Computed values

Calculations on slip by 1/3[11-20] on the (0001) plane in Ga2O3 (gallia) (R-3c, no. 167) (interplanar spacing 0.59 Å at the slip plane) with HSE06 on r²SCAN geometries (remark: not checked against measurements) yield an unstable stacking energy, atoms relaxed only perpendicular to the fault plane of 2439 mJ/m².

Calculations on a Zn atom (bonded to 4 O; 3.73 Å from the defect) at an O vacancy (charge +2; the missing O was bonded to 2 Ga and 3 Zn; nearest metals Zn at 2.1 Å, Ga at 2.2 Å, Zn at 2.4 Å, Zn at 2.4 Å and Ga at 2.8 Å) in low-density amorphous structure of InGaZnO4 at 5.53 grams per cubic centimetre with DFT-r2SCAN (remark: not checked against measurements; a learned potential made the glass; includes a lasting rearrangement of the glass; without the cell's charged background, about 0.2 eV higher per unit of positive charge; with the core hole its sign may differ) yield a Zn 1s XPS binding energy shift (initial-state approximation) referenced to the mean of all Zn sites in the defect-free film of -0.21 eV and a change in the atom's initial-state Zn 1s binding energy on introducing the defect of 0.10 eV.

Calculations on a substrate-free Hf0.5Zr0.5O2 film with a thickness of 4 cation layers, cut parallel to the (101) plane of the polar Pca21 crystal (c-axis polarization, alternating hafnium and zirconium planes, uptake of 3 H2O per face, negative face gaining 1 H⁺ from the positive face, both per 37 Å² cell) with r²SCAN+rVV10 (remark: not checked against measurements) yield an average cation Bader charge in cation layer 1 (counted from the positive polar surface) of 2.67 e, an average cation Bader charge in cation layer 2 (counted from the positive polar surface) of 2.68 e, an average cation Bader charge in cation layer 3 (counted from the positive polar surface) of 2.68 e and an average cation Bader charge in cation layer 4 (counted from the positive polar surface) of 2.67 e.

Calculations on hexafluorobutadiene adsorbed on 4H-SiC(0001), with one OH on each top Si atom (adsorbed as the whole molecule, 1.02 per square nanometre) with HSE06-D3//r²SCAN+rVV10 (remark: not checked against measurements; an idealized termination) yield an adsorption energy, negative when adsorption is favourable of -0.36 eV.

With collision-limit rate theory on PW6B95-D3(BJ)//ωB97X-D3(BJ), we obtain for HfF4 + N2H4 → Hf(NH2NH)F3 + HF (gas-phase protonolysis) (remark: the same calculation in ωB97M-V missed its lab check on rates; no saddle was found, and the real rate may be far lower; a second search found a slower path, over a saddle) a log10 of the upper-bound bimolecular rate constant in cm³/(molecule·s) at 100 °C (high-pressure limit) of -17.8, a log10 of the upper-bound bimolecular rate constant in cm³/(molecule·s) at 200 °C (high-pressure limit) of -16.1, a log10 of the upper-bound bimolecular rate constant in cm³/(molecule·s) at 300 °C (high-pressure limit) of -14.9 and a log10 of the upper-bound bimolecular rate constant in cm³/(molecule·s) at 400 °C (high-pressure limit) of -14.0.

With scalar-relativistic r²SCAN, we obtain for the Ne + Nb system (two neutral atoms in free space) (different orbitals for different spins, lowest state found) a ⟨S²⟩ at 1.1 Å of 0.76, a ⟨S²⟩ at 1.2 Å of 0.76, a ⟨S²⟩ at 1.3 Å of 3.80, a ⟨S²⟩ at 1.4 Å of 8.75, a ⟨S²⟩ at 1.5 Å of 8.75 and a ⟨S²⟩ at 1.6 Å of 8.75.

With harmonic transition-state theory on rev-vdW-DF2, we obtain for SiBr* decomposition to Br* and Si* over the silicon-terminated (111) facet of C54 TiSi2 (remark: this method missed its lab check on barriers) a log10 of the rate constant of the forward reaction in s⁻¹ at 200 °C of 9.9, a log10 of the rate constant of the forward reaction in s⁻¹ at 300 °C of 10.4 and a log10 of the rate constant of the forward reaction in s⁻¹ at 400 °C of 10.8.

Calculations on the gas-phase ion-pair formation e⁻ + SbMe2(iPr) → SbMe(iPr)⁺ + CH3⁻ + e⁻ with B2GP-PLYP-D3(BJ)//ωB97X-D3(BJ) (remark: not checked against measurements) yield a thermodynamic energy threshold E_thr at 0 K of 9.75 eV.

With transition-state theory on rev-vdW-DF2//r²SCAN+rVV10, we obtain for the reaction [C4H12NSi]* + Ru(acac)2(CO)2 → [C4H12NSi]Ru(acac)2(CO)* + CO (Ru(acac)2(CO)2 = bis(acetylacetonato)dicarbonylruthenium) at a full inhibitor layer of bis(dimethylamino)dimethylsilane (bound by SiMe2(NMe2)2 + H* → SiC4H12N* + C2H7N; 0.7 per nm²) on methylated amorphous SiO2 (a model of SiOCH), with 2.8 Si-CH3 and 1.4 OH per nm² (1.45 nm² cell, gas at 10 Pa) (remark: not checked against measurements; one patch of a glass that a learned potential made; the slab may have a lower form; with estimated vibrations) a log10(k/s⁻¹) from the adsorbed state at 250 °C of -9.6.

Calculations on AlH(CH3)F(ads) → AlH(CH3)(ads) + F(ads) on IrAl(110) with mixed Al/Ir termination with harmonic transition-state theory on optB88-vdW//rev-vdW-DF2 (remark: the same calculation in rev-vdW-DF2 missed its lab check on barriers; the saddle has no imaginary mode on a rigid slab) yield a log10 of the reactive sticking probability at 300 °C of 0.0.

Calculations on an ordered monolayer of the thiol C8H18S (R-SH → RS* + ½ H2, R = octyl) on bare Rh(111) (5.36 molecules per nm², 1 per cell) with optB88-vdW on rev-vdW-DF2 geometries (remark: not checked against measurements) yield a ΔE_rxn per molecule (vs uncoated surface + gas, negative if favourable) of -2.63 eV.

Calculations on a loss peak (mostly the O-H stretch of weakly hydrogen-bonded OH bonded to two Al) in the infrared difference spectrum (after less before, reacting groups only, field normal to the surface, 20 cm-1 line width) of the step O-HfCl3* + H2O → O-HfCl2(OH)* + HCl (earlier: HfCl4 binds at O-H and loses Cl as HCl) on surface-hydroxylated α-Al2O3(0001) with bridge-bonded OH at an areal density of 15.3 nm⁻² (computational cell 1.4 nm² in area) with r²SCAN+rVV10 (remark: not checked against measurements; the product may have lower forms) yield a per-cell reduction in infrared intensity IIR, from peak height as a single-line equivalent of 63 km/mol.

Calculations on vanadium on the Ta site in B-tantalum(V) oxide with r²SCAN with HSE06 band edges (remark: such peaks were too low in GaN; this method missed its lab check on levels) yield a peak emission energy Eem for hole capture at charge -1 (if radiative) of 1.99 eV.

Calculations on the reaction Ni(EtCp)2* → Ni(EtCp)* + (EtCp)* on Si-terminated NiSi2(111) with rev-vdW-DF2 (remark: this method puts whole depositions too far uphill) yield a reaction energy at infinite separation of the adsorbed species of -1.87 eV.

With LAK on r²SCAN geometries, we obtain for a Ga atom (bonded to 4 O; 3.04 Å from the defect) at an O vacancy (charge +2; the missing O was bonded to 1 In and 3 Ga; nearest metals Ga at 2.2 Å, In at 2.3 Å, Ga at 2.5 Å, Ga at 2.6 Å and Ga at 3.0 Å) in amorphous mixed oxide of indium, gallium and zinc in the atomic proportions 1:3:2 (remark: such values missed their lab check; a learned potential made the glass) a ⁷¹Ga C_Q of 12.4 MHz.

Calculations on the gas-phase reaction ScMe3 + H2O → ScMe2(OH) + CH4 with r²SCAN-D4//PBE0-D3(BJ) (remark: not checked against measurements) yield a ΔH(298 K) of reaction of -198.9 kJ mol⁻¹.

With r²SCAN+rVV10, we obtain for the reaction Si-H + HBr → Si-Br + H2 of one molecule with one Si-H bond in amorphous hydrogenated silicon nitride (SiN:H) with 20 atomic percent hydrogen (simulation cell Si44N62H26) (at one 1.47 Å bond picked as typical, with the attacked Si bonded to 1 H and 3 N, and the leaving H to 1 Si, with the molecule beside it, before it reacts) (remark: the glass is a bond-switching model) a distance of the departing hydrogen atom from the attacked silicon atom of 1.47 Å, a r(Si_attacked–Br_molecule) of 3.70 Å, a distance between the attacking molecule's bromine and the transferring hydrogen of 1.43 Å and a distance of the transferred hydrogen atom from the leaving hydrogen atom of 2.19 Å.

Calculations on a Si–C defect pair (Si_Hf–C_O) in monoclinic hafnium dioxide (charge +3, at a 3-fold site of O, C1 symmetry, local vibrational mode: the 2nd highest of 2, mainly a stretch of O-C) with DFT-r2SCAN (remark: its lab check passed, but had no case like this) yield an ω_harm of 1065 cm⁻¹, a harmonic frequency with ¹³C substituted for ¹²C at the defect C atom of 1038 cm⁻¹, a harmonic frequency with the defect's ²⁸Si replaced by ³⁰Si of 1064 cm⁻¹ and a harmonic LVM frequency with one ¹⁶O located 1.39 Å from the defect C replaced by ¹⁸O of 1052 cm⁻¹.

Calculations on the S + Cs system (two neutral atoms in free space) (zero of energy at infinitely separated atoms, lowest electronic state obtained) with scalar-relativistic CCSD(T) (remark: not checked against measurements) yield a pair potential V(r) at r = 0.9 Å of 247.4 eV, a pair potential V(r) at r = 1 Å of 170.6 eV, a pair potential V(r) at r = 1.1 Å of 118.2 eV, a pair potential V(r) at r = 1.2 Å of 81.22 eV, a pair potential V(r) at r = 1.3 Å of 54.68 eV and a pair potential V(r) at r = 1.4 Å of 36.49 eV.

With rev-vdW-DF2 on r²SCAN+rVV10 geometries, we obtain for single Ti atom on unsupported 1H-phase WSe2 monolayer with one substitutional O at an upper-face Se site (remark: the same calculation in r2SCAN+rVV10 missed its lab check) an energy of the transition state for crossing the sheet, with the free atom as zero of -1.06 eV and an energy at the through-sheet saddle point with respect to an adatom on the defect-free sheet of 0.69 eV.

Calculations on gaseous Sr(EtCp)2 with PBE0-D3(BJ) yield a shortest Sr-C distance, centre to ligand of 2.771 Å, a max. Sr-C bond length (central atom to ligand) of 2.790 Å, an IAO charge on the central Sr of 1.90 e and a Q_Bader of the central Sr of 1.52 e.

Calculations on Cd-doped monoclinic ZrO2 (P21/c) with Cd on 6.25% of cation sites and charge-compensating vacancies on 3.12% of O sites (0 GPa, Zr30Cd2O62 quasirandom supercell, single configuration) with r²SCAN+rVV10 yield a mean BEC of Cd of 2.47 e, a mean BEC of Zr of 5.25 e and a mean BEC of O of -2.62 e.

With ωB97M-V/SMD//B3LYP-D4, we obtain for the aqueous cleavage of the Si-N bond of Si(NH2)2-NH in the ring Si(NH2)2NH(SiH2NH)2 (a cluster model of silicon nitride) by HF with H3O⁺ (3 more waters included explicitly, 1 mol dm⁻³ etchant with its components already associated, proceeds associatively, not by the lowest path found) (remark: this method missed its lab check; ωB97M-V's Si-N barriers are far below those from measured etch rates) a free energy of activation ΔG_act (25 °C, max. rise from reactants or any prior minimum) of 38.9 kJ mol⁻¹.

Calculations on a C atom (in C9H15Pt; bonded to 3 H and Pt; C-Pt 2.04 Å; one of 2 alike) of the adsorbed product of the step Pt(MeCp)Me3 → C9H15Pt* + H* (Pt(MeCp)Me3 dissociates at a C-H bond of the ring's methyl) on uncovered (111) face of iridium (coverage = 0.98/nm2) with PBEsol ΔSCF on r²SCAN+rVV10 geometries (remark: not checked against measurements; the product may have lower forms; a charge-transfer final state, so the main line may lie higher) yield a C 1s binding energy plus the adsorbate-free surface's work function, minus the 1s binding energy of C bonded to 3 H and Pt in gas-phase Pt(MeCp)Me3 of 0.43 eV.

With rev-vdW-DF2//r²SCAN+rVV10, we obtain for the reaction NH2(surface) + 1/2 Br2(g) → Br(surface) + 1/2 N2(g) + H2(g) on (0001) surface of AlN, three quarters of its topmost aluminum atoms capped by NH2 and the remainder by NH3, after exchanging 9.0 NH2 per square nanometer for bromine (periodic surface cell, 1.00 nm² in area) (remark: not checked against measurements; a rebuilt layer, which a real surface needn't reach; the polar slab has an unscreened field) a mean energy of reaction for building up this coverage from zero of 0.00 eV.

With DFT-PBEsol, we obtain for the Al vacancy on Al/Mo-terminated A15 Mo3Al(100) (bulk-terminated, minimum-surface-energy termination) (remark: the same calculation in r2SCAN missed its lab check on pure metals' adatoms; a lower path may exist; this ideal face wouldn't be stable in equilibrium) an activation energy for migration along the faster of two orthogonal surface axes of 2.17 eV, an activation energy of diffusion, formation plus migration (along the faster of two perpendicular surface axes, stoichiometric crystal at 300 °C) of 4.59 eV, a slow-axis migration energy (slower of two orthogonal surface axes) of 3.65 eV and an activation energy of diffusion, formation plus migration (along the slower of two perpendicular surface axes, stoichiometric crystal at 300 °C) of 6.07 eV.

Calculations on wurtzite GaN with 8.33% Zn and 8.33% Ti on the cation sublattice (film orientation (0001), +2% biaxial strain, single quasi-random Ga40Zn4Ti4N48 supercell, mono-domain) with DFT-PBEsol (remark: not checked against measurements) yield a C11 of 291 GPa, a C12 of 105 GPa, a C13 of 93 GPa, a C33 of 298 GPa and a C44 of 85 GPa.

Calculations on an O atom (neighbours Ga at 1.82 Å (which has 4 O), Zn at 1.95 Å (4 O), Zn at 1.99 Å (4 O); 2.77 Å from the defect) at an O vacancy (charge +2; the missing O was bonded to 1 In, 2 Ga and 1 Zn; nearest metals Zn at 2.3 Å, In at 2.6 Å, Ga at 2.8 Å, Ga at 2.9 Å and Ga at 3.1 Å) in amorphous mixed oxide of indium, gallium and zinc in the atomic proportions 1:3:6 with DFT-r2SCAN (remark: not checked against measurements; a learned potential made the glass; without the cell's charged background, about 0.2 eV higher per unit of positive charge; with the core hole its sign may differ) yield an O 1s XPS binding energy shift (initial-state approximation) referenced to the mean of all O sites in the defect-free film of 0.14 eV and a change in the atom's initial-state O 1s binding energy on introducing the defect of -0.50 eV.

With r²SCAN+rVV10 on rescaled rev-vdW-DF2 geometries, we obtain for O absorbed interstitially just beneath the RhAl(110) surface with Al/Rh termination (O adlayer at 5.3 at./nm² (4 at./cell), most weakly held atom buried at its energetically preferred site 2.15–4.3 Å down, rest of the layer still on the surface) (remark: the same calculation in rev-vdW-DF2 missed its lab check on pure metals) an E_rel with respect to O_ads of 3.80 eV.

Calculations on the removal of OH from gaseous Sc(OH)3 to leave Sc(OH)2 with ωB97M-V//ωB97X-D3(BJ) (remark: not checked against measurements) yield a bond dissociation energy at 0 K of 5.43 eV.

With harmonic transition-state theory on r²SCAN+rVV10//rev-vdW-DF2, we obtain for the bond scission of adsorbed AlH2Cl that gives AlH2* and Cl* on molybdenum (110) (remark: the same calculation in rev-vdW-DF2 missed its lab check on barriers; no saddle, as the path falls straight to the products) a log10 of the rate constant of the forward reaction in s⁻¹ at 200 °C of 11.9, a log10 of the rate constant of the forward reaction in s⁻¹ at 300 °C of 12.0, a log10 of the rate constant of the forward reaction in s⁻¹ at 400 °C of 12.0, a base-10 logarithm of the per-site reverse rate constant in s⁻¹ at 300 °C and unit coverages of 10.1 and a log10 of the reactive sticking probability at 300 °C of 0.0.

Calculations on C2/m β-Ga2O3 with 8.33% Sn-for-Ga substitution (3.2×10²¹ dopants per cm³) (periodic supercell, dopant charge state q = 0, site next to 6 O, undoped r2SCAN cell parameters, site point group m, SOC not included) with HSE06 on r²SCAN geometries (remark: this method missed its lab check) yield an electron effective mass from the plasma frequency of 0.554 m0 and a bare free-carrier plasmon energy of 2.81 eV.